Relaxed structures from a DFT study of a Ga vacancy near the interface of SiO2 on the polar faces of GaN

They can include metastable forms and reference structures, such as a clean host or a free molecule. Learned potentials proposed many of the starting structures, and made any amorphous part.

A periodic cell (Ga78H6N75O73Si33, charge +2, net moment 1 μB), relaxed in r2SCAN:
265
Lattice="11.4786 0 0 -0.4415 11.4701 0 0.483 -0.349 25.1699" pbc="T T T"
N 2.128 8.846 0.248
N 5.065 10.235 0.259
N 8.475 7.264 0.517
N 3.313 5.851 0.613
N 9.399 4.235 0.656
N 6.303 4.881 0.688
N 0.16 6.514 0.671
N 1.932 0.489 0.799
N 10.387 1.274 0.838
N 7.201 1.911 0.812
N 1.056 3.536 0.797
N 10.738 9.626 0.831
N 7.861 10.51 0.771
N 4.134 2.761 0.883
Ga 1.942 7.205 1.191
Ga 11.155 4.801 1.333
Ga 8.057 5.476 1.275
Ga 10.365 7.791 1.262
Ga 1.137 10.071 1.299
Ga 9.027 2.487 1.389
Ga 2.778 4.109 1.361
Ga 4.991 5.976 1.443
Ga 7.482 8.715 1.36
Ga 6.973 0.159 1.485
Ga 0.605 1.776 1.476
Ga 5.92 3.178 1.495
Ga 9.595 10.994 1.496
Ga 3.483 1.137 1.555
N 8.11 5.542 3.239
N 1.951 7.108 3.189
N 10.305 7.825 3.232
N 7.262 8.608 3.241
N 8.992 2.481 3.337
N 2.831 4.047 3.298
N 11.196 4.769 3.287
N 5.058 6.309 3.282
N 4.173 9.379 3.322
N 1.08 10.118 3.261
N 6.804 0.174 3.353
N 3.722 0.96 3.386
N 0.643 1.729 3.389
N 5.92 3.239 3.395
N 9.475 10.909 3.403
Ga 3.242 5.854 3.936
Ga 0.19 6.575 3.887
Ga 8.572 7.3 3.943
Ga 5.446 8.147 3.914
Ga 2.453 8.876 3.906
Ga 1.923 0.396 4.01
Ga 10.341 1.232 4.032
Ga 7.246 1.969 4.03
Ga 4.143 2.775 4.033
Ga 1.056 3.532 3.982
Ga 9.435 4.282 3.958
Ga 6.388 5.042 3.999
Ga 10.81 9.588 3.95
Ga 7.711 10.371 4.017
Ga 4.587 11.074 3.991
N 1.937 0.424 5.935
N 7.231 1.96 5.945
N 4.133 2.749 5.95
N 1.053 3.506 5.909
N 9.419 4.277 5.9
N 6.358 5.036 5.922
N 3.283 5.815 5.868
N 0.179 6.563 5.853
N 8.556 7.314 5.889
N 5.5 8.078 5.894
N 2.389 8.867 5.893
N 10.792 9.603 5.896
N 7.689 10.365 5.938
N 4.603 11.154 5.946
N 10.337 1.211 5.964
Ga 11.196 4.781 6.525
Ga 1.952 7.088 6.511
Ga 10.324 7.829 6.54
Ga 6.805 0.173 6.599
Ga 3.703 0.939 6.568
Ga 0.64 1.72 6.589
Ga 8.996 2.491 6.57
Ga 5.915 3.257 6.584
Ga 2.803 4.052 6.554
Ga 8.109 5.546 6.608
Ga 5.04 6.318 6.58
Ga 7.239 8.578 6.597
Ga 4.163 9.345 6.558
Ga 1.067 10.106 6.59
Ga 9.471 10.865 6.574
N 1.968 7.072 8.437
N 6.817 0.168 8.538
N 3.691 0.939 8.506
N 0.65 1.706 8.546
N 8.973 2.471 8.494
N 5.9 3.254 8.516
N 2.78 4.051 8.479
N 11.177 4.756 8.462
N 5.041 6.301 8.534
N 10.304 7.826 8.485
N 4.176 9.34 8.536
N 9.477 10.85 8.516
N 8.083 5.531 8.567
N 7.248 8.583 8.551
N 1.061 10.118 8.555
Ga 0.198 6.557 9.023
Ga 10.312 1.195 9.08
Ga 4.099 2.762 9.074
Ga 4.591 11.155 9.128
Ga 1.966 0.413 9.219
Ga 7.211 1.968 9.173
Ga 1.034 3.527 9.154
Ga 9.421 4.239 9.161
Ga 3.266 5.811 9.183
Ga 8.559 7.309 9.223
Ga 5.503 8.056 9.226
Ga 2.387 8.823 9.153
Ga 10.788 9.569 9.221
Ga 7.716 10.365 9.205
Ga 6.307 5.015 9.263
N 0.248 6.547 10.893
N 10.312 1.192 10.985
N 4.03 2.788 10.95
N 7.166 1.963 11.117
N 9.399 4.199 11.099
N 3.272 5.803 11.096
N 2.413 8.827 11.102
N 7.763 10.381 11.143
N 4.567 11.178 11.088
N 0.973 3.514 11.156
N 8.545 7.283 11.204
N 5.515 8.069 11.248
N 10.818 9.499 11.217
N 1.977 0.425 11.3
N 6.248 4.979 11.271
Ga 0.562 1.685 11.526
Ga 4.169 9.376 11.504
Ga 11.139 4.87 11.636
Ga 6.822 0.164 11.749
Ga 8.962 2.411 11.748
Ga 5.759 3.137 11.74
Ga 10.382 7.628 11.685
Ga 3.8 1.071 11.755
Ga 2.781 4.047 11.793
Ga 8.055 5.458 11.79
Ga 1.935 7.025 11.8
Ga 9.552 10.884 11.758
Ga 7.294 8.633 11.926
Ga 1.099 10.039 11.919
Ga 4.939 6.292 11.995
O 10.666 5.982 13.122
O 4.87 2.003 13.202
H 2.759 3.963 13.314
H 1.732 6.886 13.302
O 10.694 -0.033 13.376
O 6.057 11.157 13.44
O 8.841 1.858 13.468
O 8.191 5.26 13.573
O 7.391 8.902 13.732
O 1.357 9.616 13.65
O 4.726 6.35 13.821
Si 9.608 5.51 14.282
Si 9.664 0.776 14.352
Si 6.922 10.274 14.475
Si 4.897 2.351 14.816
O 6.01 3.547 14.908
Si 2.261 9.407 14.95
O 3.378 10.6 14.945
O 10.071 4.163 15.032
O 3.075 8.011 15.017
O 8.216 11.134 15
Si 3.859 6.601 15.168
O 3.437 2.831 15.314
O 9.585 6.748 15.333
O 2.757 5.398 15.38
O 10.499 1.573 15.497
O 5.345 1.107 15.736
O 0.91 3.404 15.747
O 5.887 10.095 15.736
Si 10.818 3.087 15.977
Si 2.429 3.922 15.966
Si 4.565 11.006 15.974
O 7.334 5.699 16.074
Si 6.717 4.187 16.218
O 1.378 9.52 16.29
Si 8.452 6.829 16.467
O 4.73 6.68 16.582
O 8.045 8.401 16.671
O 7.809 3.136 16.784
O 10.337 9.794 16.882
O 5.558 4.327 17.348
O 10.268 3.197 17.53
Si 8.862 9.54 17.481
Si 0.354 9.559 17.497
O 4.007 10.795 17.487
O 2.602 3.955 17.559
O 7.959 10.862 17.759
Si 5.193 5.818 17.895
O 9.042 6.392 17.915
Si 8.745 3.077 18.11
O 0.417 8.166 18.344
O 0.727 10.81 18.488
O 6.524 6.313 18.738
O 8.461 1.696 18.947
Si 2.655 4.764 18.937
Si 4.651 -0.192 19.01
Si 7.808 0.234 18.99
O 3.989 5.693 18.965
O 9.169 9.083 19.024
O 6.235 0.172 19.119
O 8.302 4.257 19.143
O 1.365 5.734 19.113
Si 8.061 5.866 19.096
O 3.839 1.171 19.326
Si 0.911 7.217 19.562
Si 0.978 -0.194 20.028
O 3.793 10.057 20.021
O 2.72 3.604 20.057
O 2.201 7.91 20.256
Si 9.285 9.986 20.345
O 1.493 1.3 20.374
Si 2.957 2.048 20.379
O 10.419 11.122 20.373
O 8.515 6.527 20.504
O 7.823 10.855 20.46
O 11.152 7.034 20.619
Si 2.658 9.306 20.924
O 1.351 10.267 20.989
Si 9.717 7.273 21.287
O 9.413 8.875 21.482
O 5.639 0.3 21.77
O 3.763 2.083 21.794
Ga 6.517 10.626 21.998
O 6.033 8.874 22.275
O 3.105 8.996 22.466
Si 4.903 1.373 22.7
O 9.637 6.733 22.84
O 0.911 7.714 23.337
O 5.029 4.655 23.372
Si 5.814 7.838 23.432
O 5.985 2.255 23.543
O 11.117 4.611 23.51
O 2.427 5.284 23.488
O 7.37 11.108 23.531
O 9.855 2.256 23.584
O 8.376 4.417 23.585
O 1.333 1.324 23.729
O 6.981 6.732 23.711
O 4.421 7.12 23.695
O 10.008 10.775 23.723
O 3.969 0.589 23.848
Si 2.084 8.741 23.754
O 1.43 10.253 23.82
Ga 6.621 3.996 23.876
Ga 0.773 5.978 23.863
O 8.391 8.716 23.853
Ga 11.041 0.991 24.032
Si 9.829 3.806 23.995
Si 3.897 5.575 23.975
Si 8.564 7.124 23.963
Si 2.422 0.24 24.189
Si 8.57 10.27 24.163
H 1.534 3.106 24.944
H 7.629 1.518 24.957
H 4.722 2.339 25.035
H 11.204 9.387 24.982
N 5.953 8.837 25.144

A periodic cell (Ga78H6N75O73Si33, charge +3), relaxed in r2SCAN:
265
Lattice="11.4786 0 0 -0.4415 11.4701 0 0.483 -0.349 25.1699" pbc="T T T"
N 2.145 8.841 0.245
N 8.513 7.229 0.492
N 5.544 8.136 0.492
N 9.408 4.216 0.647
N 3.297 5.832 0.624
N 6.273 4.942 0.683
N 0.153 6.507 0.657
N 1.929 0.467 0.805
N 7.196 1.964 0.819
N 1.072 3.516 0.802
N 10.714 9.601 0.823
N 7.775 10.452 0.783
N 10.377 1.24 0.858
N 4.138 2.751 0.881
N 4.552 10.849 1.04
Ga 1.935 7.155 1.112
Ga 8.044 5.469 1.209
Ga 5.063 6.382 1.207
Ga 10.303 7.759 1.196
Ga 7.232 8.609 1.215
Ga 1.083 10.065 1.229
Ga 2.816 4.117 1.336
Ga 11.162 4.781 1.285
N 4.221 9.792 1.338
Ga 6.969 0.206 1.416
Ga 3.574 1.057 1.436
Ga 9.031 2.482 1.355
Ga 0.611 1.756 1.451
Ga 5.898 3.267 1.458
Ga 9.53 10.952 1.461
N 8.097 5.54 3.219
N 5.029 6.334 3.221
N 1.952 7.102 3.174
N 10.307 7.822 3.212
N 7.245 8.612 3.221
N 1.066 10.13 3.238
N 6.803 0.179 3.331
N 8.997 2.483 3.324
N 2.808 4.059 3.294
N 11.186 4.755 3.264
N 3.692 0.966 3.352
N 0.635 1.722 3.381
N 5.895 3.229 3.383
N 9.442 10.908 3.388
Ga 9.422 4.287 3.932
Ga 6.368 5.021 3.937
Ga 3.262 5.843 3.908
Ga 0.138 6.53 3.866
Ga 8.595 7.286 3.908
Ga 10.733 9.591 3.929
Ga 1.907 0.418 4
Ga 10.333 1.23 4.008
Ga 7.274 2.02 4.01
Ga 4.102 2.826 4.011
Ga 1.042 3.527 3.963
Ga 5.738 7.851 4.044
Ga 2.043 8.755 4.037
Ga 7.696 10.355 3.998
Ga 5.119 0.052 4.135
N 0.165 6.56 5.84
N 1.919 0.419 5.927
N 10.316 1.208 5.947
N 7.203 1.958 5.927
N 4.107 2.739 5.938
N 1.032 3.503 5.894
N 9.401 4.283 5.882
N 6.33 5.044 5.887
N 3.267 5.806 5.858
N 8.534 7.319 5.871
N 5.474 8.087 5.896
N 2.378 8.866 5.889
N 10.783 9.597 5.88
N 7.669 10.364 5.928
N 4.581 11.151 5.954
Ga 11.177 4.766 6.528
Ga 1.932 7.039 6.531
Ga 10.307 7.823 6.539
Ga 6.831 0.181 6.627
Ga 3.643 0.964 6.611
Ga 0.613 1.728 6.583
Ga 8.979 2.499 6.551
Ga 5.89 3.263 6.574
Ga 2.768 4.041 6.564
Ga 8.085 5.544 6.59
Ga 5.005 6.278 6.602
Ga 7.258 8.592 6.62
Ga 4.146 9.344 6.578
Ga 1.023 10.137 6.624
Ga 9.459 10.867 6.565
N 1.947 7.072 8.437
N 6.79 0.167 8.544
N 3.661 0.933 8.525
N 0.628 1.698 8.526
N 8.941 2.477 8.465
N 5.867 3.259 8.503
N 2.738 4.041 8.49
N 11.163 4.742 8.463
N 8.052 5.534 8.546
N 5.01 6.301 8.537
N 10.284 7.822 8.48
N 4.151 9.342 8.519
N 9.458 10.838 8.498
N 7.221 8.584 8.553
N 1.038 10.119 8.567
Ga 10.29 1.202 9.045
Ga 0.172 6.543 9.03
Ga 4.071 2.767 9.092
Ga 9.395 4.245 9.147
Ga 7.186 1.982 9.167
Ga 0.993 3.49 9.211
Ga 3.234 5.797 9.204
Ga 8.539 7.301 9.225
Ga 5.478 8.053 9.239
Ga 2.362 8.819 9.167
Ga 10.762 9.56 9.239
Ga 7.704 10.368 9.211
Ga 4.564 11.156 9.155
Ga 1.922 0.427 9.272
Ga 6.286 5.012 9.27
N 10.246 1.2 10.915
N 0.23 6.536 10.891
N 3.995 2.783 10.961
N 7.13 1.973 11.101
N 9.368 4.218 11.075
N 3.237 5.785 11.108
N 2.396 8.816 11.101
N 7.751 10.384 11.143
N 4.543 11.171 11.109
N 0.912 3.449 11.22
N 8.522 7.282 11.191
N 5.491 8.068 11.242
N 10.796 9.496 11.249
N 1.938 0.421 11.311
N 6.221 4.978 11.267
Ga 4.144 9.368 11.534
Ga 11.113 4.856 11.645
Ga 6.807 0.177 11.741
Ga 0.442 1.591 11.732
Ga 8.93 2.432 11.699
Ga 10.358 7.602 11.716
Ga 9.547 10.919 11.717
Ga 3.764 1.071 11.778
Ga 5.725 3.137 11.758
Ga 2.729 4.022 11.818
Ga 8.027 5.46 11.792
Ga 1.908 7.014 11.812
Ga 7.279 8.628 11.918
Ga 1.098 10.038 11.936
Ga 4.911 6.283 12.006
O 10.624 6.023 13.101
O 10.922 0.299 13.218
O 4.866 2.015 13.205
H 2.752 3.974 13.339
H 1.698 6.913 13.316
O 8.892 1.95 13.442
O 6.133 11.235 13.451
O 8.176 5.27 13.569
O 7.384 8.908 13.711
O 1.422 9.669 13.661
O 4.73 6.377 13.821
Si 9.775 0.896 14.287
Si 9.584 5.544 14.289
Si 7.018 10.319 14.438
Si 4.909 2.373 14.826
O 8.43 11.103 14.784
O 6.023 3.567 14.907
O 3.5 10.566 14.934
O 10.088 4.212 15.033
O 3.067 8.006 15.033
Si 2.318 9.437 14.97
Si 3.879 6.614 15.187
O 3.441 2.839 15.308
O 9.572 6.792 15.319
O 2.791 5.405 15.391
O 10.535 1.637 15.496
O 5.373 1.137 15.739
O 6.041 10.197 15.743
O 0.925 3.46 15.762
Si 10.838 3.153 16
Si 2.455 3.937 15.987
Si 4.659 11.026 15.979
O 7.363 5.701 16.076
Si 6.738 4.192 16.228
O 1.425 9.611 16.292
Si 8.464 6.844 16.487
O 4.763 6.701 16.586
O 8.063 8.412 16.709
O 7.823 3.131 16.791
O 10.363 9.777 16.864
O 5.574 4.342 17.348
O 10.277 3.235 17.54
Si 8.904 9.543 17.515
Si 0.38 9.568 17.491
O 4.087 10.793 17.479
O 2.645 3.947 17.573
O 8.011 10.875 17.778
Si 5.221 5.834 17.903
O 9.073 6.383 17.916
Si 8.755 3.076 18.127
O 0.473 8.147 18.284
O 0.711 10.806 18.507
O 6.556 6.33 18.733
Si 4.707 -0.19 19.01
Si 7.854 0.227 19.036
O 8.508 1.695 18.965
Si 2.692 4.761 18.952
O 4.015 5.706 18.968
O 9.244 9.098 19.049
O 6.276 0.208 19.123
O 1.394 5.722 19.114
Si 8.087 5.869 19.102
O 8.302 4.258 19.15
O 3.86 1.151 19.33
Si 0.946 7.218 19.527
Si 0.995 -0.188 20.047
O 3.856 10.04 20.001
O 2.773 3.6 20.068
O 2.232 7.922 20.212
O 1.511 1.312 20.373
Si 2.984 2.037 20.383
Si 9.301 9.997 20.384
O 10.451 11.122 20.443
O 8.554 6.53 20.502
O 7.839 10.835 20.485
O 11.189 7.063 20.59
Si 2.702 9.305 20.89
O 1.414 10.288 20.984
Si 9.759 7.275 21.277
O 9.429 8.866 21.506
O 5.632 0.256 21.801
O 3.777 2.053 21.808
Ga 6.431 10.554 22.215
O 3.135 8.978 22.43
Si 4.924 1.365 22.717
O 9.725 6.708 22.826
O 5.915 8.978 22.925
O 0.962 7.682 23.347
O 4.959 4.517 23.419
O 11.133 4.546 23.505
O 2.384 5.185 23.492
O 7.908 -0.297 23.562
O 6.026 2.223 23.556
O 9.855 2.197 23.601
O 8.393 4.358 23.567
O 7.06 6.612 23.555
O 1.324 1.29 23.737
O 4.396 7.008 23.671
Si 2.136 8.72 23.703
Ga 0.759 5.938 23.823
O 1.465 10.222 23.821
O 10.046 10.691 23.813
O 3.981 0.586 23.887
Ga 6.622 4.02 23.866
Si 8.596 7.059 23.916
Si 5.84 7.707 23.877
O 8.432 8.66 23.872
Ga 11.035 0.933 24.032
Si 9.835 3.754 23.979
Si 3.855 5.502 23.968
Si 2.427 0.222 24.183
Si 8.571 10.211 24.182
H 1.554 3.095 24.947
H 7.627 1.572 24.96
H 4.744 2.371 25.031
H 11.16 9.378 24.974

A periodic cell (Ga78H6N75O73Si33, charge +3), relaxed in r2SCAN:
265
Lattice="11.4786 0 0 -0.4415 11.4701 0 0.483 -0.349 25.1699" pbc="T T T"
N 4.466 9.924 0.122
N 2.135 8.843 0.221
N 8.439 7.24 0.5
N 3.332 5.849 0.581
N 0.182 6.502 0.647
N 4.511 10.901 0.642
N 9.419 4.238 0.65
N 6.304 4.865 0.678
N 1.928 0.476 0.783
N 10.377 1.255 0.83
N 7.231 1.933 0.816
N 1.061 3.519 0.784
N 10.717 9.603 0.805
N 7.772 10.466 0.767
N 4.139 2.738 0.878
Ga 1.961 7.187 1.187
Ga 11.175 4.791 1.334
Ga 8.058 5.45 1.285
Ga 10.399 7.763 1.265
Ga 1.119 10.07 1.29
Ga 9.054 2.503 1.4
Ga 2.789 4.08 1.353
Ga 4.995 5.952 1.449
Ga 3.517 1.085 1.536
Ga 0.608 1.757 1.469
Ga 5.916 3.169 1.504
Ga 7.631 8.695 1.458
Ga 9.581 10.981 1.476
Ga 7.062 0.23 1.565
N 8.117 5.528 3.241
N 1.964 7.099 3.174
N 10.31 7.81 3.223
N 1.084 10.106 3.245
N 9.001 2.474 3.34
N 2.84 4.038 3.286
N 11.207 4.762 3.281
N 5.068 6.3 3.279
N 7.286 8.592 3.283
N 4.188 9.369 3.316
N 6.817 0.174 3.393
N 3.727 0.946 3.38
N 0.646 1.717 3.379
N 5.925 3.23 3.398
N 9.472 10.894 3.382
Ga 3.249 5.84 3.941
Ga 0.205 6.563 3.894
Ga 5.448 8.134 3.934
Ga 2.463 8.868 3.908
Ga 1.932 0.39 4.008
Ga 10.349 1.22 4.035
Ga 4.144 2.757 4.035
Ga 1.065 3.519 3.981
Ga 9.449 4.272 3.969
Ga 6.394 5.032 4.012
Ga 8.592 7.27 3.978
Ga 10.816 9.58 3.952
Ga 4.583 11.066 4.01
Ga 7.256 1.979 4.061
Ga 7.724 10.366 4.057
N 0.19 6.556 5.85
N 1.944 0.415 5.93
N 4.14 2.74 5.949
N 1.062 3.497 5.904
N 9.43 4.269 5.904
N 6.368 5.029 5.928
N 3.292 5.807 5.866
N 8.569 7.301 5.906
N 5.51 8.069 5.9
N 2.399 8.86 5.887
N 10.799 9.595 5.891
N 10.345 1.199 5.962
N 7.241 1.957 5.963
N 7.7 10.357 5.961
N 4.611 11.145 5.953
Ga 11.208 4.772 6.534
Ga 1.964 7.081 6.518
Ga 6.812 0.167 6.617
Ga 3.708 0.931 6.578
Ga 0.649 1.711 6.594
Ga 9.009 2.483 6.585
Ga 5.919 3.251 6.6
Ga 2.811 4.043 6.561
Ga 8.119 5.532 6.627
Ga 5.048 6.308 6.592
Ga 10.338 7.822 6.553
Ga 7.249 8.567 6.616
Ga 4.171 9.337 6.572
Ga 1.077 10.099 6.595
Ga 9.485 10.858 6.593
N 1.978 7.066 8.438
N 6.826 0.162 8.549
N 3.699 0.932 8.51
N 0.659 1.7 8.546
N 8.985 2.465 8.502
N 5.908 3.249 8.525
N 2.787 4.045 8.482
N 11.188 4.749 8.466
N 5.05 6.295 8.54
N 10.316 7.82 8.491
N 4.185 9.333 8.541
N 9.489 10.842 8.525
N 8.093 5.522 8.577
N 7.257 8.575 8.562
N 1.07 10.111 8.556
Ga 0.21 6.55 9.033
Ga 10.324 1.189 9.092
Ga 4.106 2.756 9.085
Ga 4.599 11.149 9.141
Ga 1.974 0.407 9.229
Ga 7.221 1.963 9.184
Ga 1.043 3.519 9.165
Ga 9.432 4.233 9.176
Ga 3.275 5.804 9.192
Ga 8.57 7.302 9.236
Ga 5.511 8.05 9.239
Ga 2.397 8.816 9.162
Ga 10.799 9.562 9.235
Ga 7.726 10.359 9.218
Ga 6.316 5.009 9.278
N 0.26 6.541 10.899
N 10.32 1.188 10.991
N 4.038 2.783 10.958
N 7.176 1.959 11.124
N 9.409 4.196 11.111
N 3.281 5.798 11.102
N 2.424 8.822 11.107
N 4.577 11.174 11.098
N 0.981 3.507 11.165
N 8.556 7.278 11.211
N 10.828 9.492 11.226
N 7.775 10.377 11.152
N 1.986 0.42 11.303
N 6.258 4.975 11.281
N 5.525 8.065 11.255
Ga 0.568 1.676 11.546
Ga 4.179 9.372 11.517
Ga 11.15 4.867 11.646
Ga 5.768 3.133 11.749
Ga 10.393 7.619 11.702
Ga 6.834 0.161 11.758
Ga 3.809 1.067 11.764
Ga 8.972 2.407 11.758
Ga 2.79 4.043 11.802
Ga 8.064 5.454 11.803
Ga 1.945 7.02 11.808
Ga 9.565 10.88 11.769
Ga 7.306 8.627 11.933
Ga 1.108 10.035 11.924
Ga 4.948 6.289 12.005
O 10.672 5.994 13.126
O 4.887 2.006 13.207
H 2.767 3.962 13.323
H 1.742 6.883 13.311
O 10.719 -0.019 13.377
O 6.074 11.153 13.447
O 8.851 1.855 13.478
O 8.201 5.268 13.587
O 7.407 8.894 13.739
O 1.365 9.614 13.653
O 4.735 6.362 13.828
Si 9.62 5.516 14.291
Si 9.681 0.777 14.359
Si 6.941 10.268 14.479
Si 4.912 2.359 14.819
O 6.018 3.561 14.915
Si 2.276 9.417 14.949
O 3.403 10.601 14.925
O 10.09 4.166 15.029
O 3.077 8.014 15.033
O 8.241 11.123 15.001
Si 3.866 6.607 15.174
O 3.451 2.832 15.32
O 9.602 6.747 15.35
O 2.769 5.4 15.382
O 10.508 1.575 15.509
O 5.368 1.113 15.734
O 5.907 10.097 15.741
O 0.925 3.402 15.752
Si 10.833 3.091 15.98
Si 2.442 3.925 15.966
Si 4.585 11.011 15.958
O 7.34 5.714 16.091
Si 6.724 4.201 16.224
O 1.4 9.561 16.291
Si 8.463 6.841 16.474
O 4.736 6.687 16.591
O 8.057 8.413 16.672
O 7.821 3.153 16.788
O 10.347 9.813 16.871
O 5.57 4.337 17.361
O 10.282 3.21 17.534
Si 0.363 9.582 17.485
Si 8.875 9.556 17.47
O 4.015 10.809 17.47
O 2.619 3.965 17.559
O 7.967 10.876 17.752
Si 5.199 5.827 17.901
O 9.046 6.416 17.933
Si 8.759 3.095 18.11
O 0.428 8.185 18.328
O 0.721 10.828 18.491
O 6.524 6.321 18.765
O 8.466 1.713 18.947
Si 2.66 4.78 18.931
Si 4.651 -0.175 18.988
Si 7.81 0.255 18.969
O 3.995 5.708 18.977
O 9.186 9.106 19.02
O 6.238 0.18 19.125
O 1.368 5.749 19.105
Si 8.065 5.876 19.103
O 8.317 4.27 19.152
O 3.838 1.184 19.316
Si 0.914 7.233 19.541
Si 0.977 -0.17 20.026
O 3.794 10.066 19.995
O 2.72 3.626 20.058
O 2.198 7.926 20.253
Si 9.293 10.002 20.342
O 1.491 1.323 20.37
Si 2.956 2.067 20.363
O 10.423 11.14 20.394
O 8.507 6.538 20.526
O 7.824 10.869 20.451
O 11.152 7.059 20.602
Si 2.656 9.329 20.898
O 1.357 10.295 20.989
Si 9.725 7.292 21.278
O 9.398 8.89 21.487
O 5.59 0.259 21.761
O 3.766 2.101 21.78
Ga 6.498 10.612 21.903
O 6.054 8.789 22.031
O 3.114 9.016 22.446
Si 4.882 1.359 22.68
O 9.675 6.76 22.844
Si 5.822 7.572 22.954
O 5.065 4.656 23.34
O 0.927 7.694 23.319
O 5.98 2.224 23.529
O 11.125 4.591 23.49
O 2.441 5.268 23.461
O 6.998 6.655 23.536
O 7.226 11.014 23.523
O 9.822 2.244 23.588
O 8.383 4.426 23.592
O 4.451 7.098 23.572
O 1.28 1.297 23.717
Si 2.078 8.744 23.712
O 9.891 10.757 23.737
O 3.929 0.589 23.822
Ga 0.781 5.956 23.837
O 1.401 10.238 23.808
Ga 6.635 3.948 23.875
Si 8.559 7.098 23.937
O 8.274 8.67 23.857
Ga 10.991 0.958 24.023
Si 9.835 3.797 23.991
Si 3.908 5.542 23.952
Si 2.387 0.234 24.173
Si 8.455 10.225 24.154
H 1.53 3.09 24.931
H 7.656 1.51 24.962
H 4.734 2.314 25.031
H 11.183 9.356 24.955
